Simulation summary

According to PBEsol ΔSCF on r2SCAN+rVV10 geometries, a surface Ru atom (bonded to 6 Al and 4 Ru, and to N of the adsorbate; 0.2 Å above the adsorbate-free surface's top heavy atom) beside reacted Co(CO)3(NO) (split into C2CoNO3 (on Al and Ru) and CO (on Ru)) on bare (110) face of RuAl (adsorption density 1.00 nm⁻²) (remark: its lab check passed, but had no case like this; its calibration, in a metal, may not carry over; other products may be lower) has a Ru 3d5/2 core-electron binding energy (CEBE) from EF on a scale anchored to one measured line of 279.30 eV.
According to PBEsol ΔSCF on r2SCAN+rVV10 geometries, a surface Ru atom (bonded to H and 9 Ru; 1.2 Å below the adsorbate-free surface's top heavy atom; one of 2 alike) beside intact adsorbed Ta(NMe2)5 on O-precovered Ru(0001) (0.25 ML, hcp sites, 2×2) (adsorption density 0.99 nm⁻²) (remark: its lab check passed, but had no case like this) has a Ru 3d5/2 core-electron binding energy (CEBE) from EF on a scale anchored to one measured line of 279.60 eV and a Ru 3d5/2 CLS relative to the substrate component of -0.39 eV.